Computed values

Q: What does PBEsol give for hexagonal copper zinc germanide Cu6ZnGe (No. 187)?
A: The compression modulus is 152 GPa.

Task: estimate the HSE06 result for trigonal FeO6SbZr (No. 149).
Answer: maximum local magnetic moment 4.06 Bohr magnetons, saturation magnetisation μ_0M_s 0.00 T and FM stabilisation energy against the most favourable competing order -2 meV per magnetic atom

Q: What does r2SCAN give for HgZn3Se4 (P-43m)?
A: The volume per atom is 24 Å³/atom.

Q: What does r2SCAN give for orthorhombic barium copper antimonide Ba3Cu4Sb4 (No. 71)?
A: The D_calc is 6.77 g/cm3, the energy relative to competing phases is 115 meV per atom, the cohesive energy of the solid is 3.49 eV per atom and the electronic density of states at the Fermi level N(E_F) is 0.14 per eV per atom.

Task: estimate the an optimally tuned hybrid (PBE-based, with a spin-orbit correction) result for orthorhombic ClSeY (No. 59).
Answer: computed difference between the minimum direct gap and the fundamental gap with the optimally tuned hybrid functional 0.10 eV

Task: estimate the r2SCAN result for CoNi7Si8 (Pm).
Answer: compression modulus 186 GPa

Q: What does r2SCAN give for orthorhombic scandium mercury sulfide Sc4HgS2 (No. 63)?
A: The ΔH_f is -1.4 eV per atom.

Task: estimate the r2SCAN result for rhombohedral GeS2Sc4 (No. 166).
Answer: volume per atom 20 Å³/atom

Task: estimate the HSE06 result for stannite CuInS4Zn2 (No. 121).
Answer: ΔH_f -0.8 eV per atom

Q: What does r2SCAN give for orthorhombic platinum digermanide (No. 58)?
A: The G is 59 GPa and the modulus of elasticity is 154 GPa.

Q: What does r2SCAN give for a (0001) slab of hexagonal scandium manganese germanide ScMnGe (No. 189)?
A: The γ_surf is 1.7 J m⁻².

Q: What does r2SCAN give for hexagonal barium platinum antimonide BaPtSb (No. 187)?
A: The G is 24 GPa and the modulus of elasticity is 65 GPa.